- hexagonal cesium graphite [P6/mmm, #191]: DFT-PBEsol average DOS within approximately ±0.2 eV of the Fermi level 0.217 states/eV per atom
- monoclinic Sr2UCu2S5 (010) surface [C2/m, #12], slab thickness = 3.9 Å: DFT-PBEsol surface formation energy 0.71 J m-2
- MgCu2Se2 [R-3m], (10-11) surface, 10.0 Å film: vdW-DF-cx (remark: doubtful: it includes the strain energy of another functional's geometry) surface formation energy 0.63 J m-2
- hexagonal Ba2Mg2Sb2O [P6_3/mmc, #194], neutral Vac_O defect, supercell size: 42 atoms, reference: pure elements: hybrid DFT (HSE06) (remark: doubtful: it includes the strain energy of another functional's geometry) E_form 5.44 eV
- D019 Ni3In, Ta_In defect, 1 in every 6 substituted: DFT-PBEsol ΔE_sub -1.33 eV
- monoclinic copper selenate [C2/c, #15], Nb_Se defect, 1 in every 6 substituted: hybrid DFT (HSE06) calculated ε(lowest unoccupied) − ε(highest occupied) 0.135 eV, total spin magnetic moment of the cell 5 μB, highest spin moment of any atom 0.769 μB
- c-Zr3N4 [I-43d], Rh substituting for Zr, 16.7% Rh: mBJ total spin magnetic moment of the cell 1 μB, highest spin moment of any atom 0.490 μB
- monoclinic PbGe3Si4C4Sn4 [C2, #5]: DFT-PBEsol (remark: doubtful: it relaxed to a cell whose proportions differ from the given one's by over 8%) formation energy referenced to the I212121 phases of GeSiCSn and PbSiCSn 26.42 meV atom⁻¹